DFT results

ThTeS (Pnma, orthorhombic) / HSE06 under pressure (with r2SCAN+rVV10's cells and pressures) / HSE06 volume deformation potential of the minimum direct band gap 3.97 eV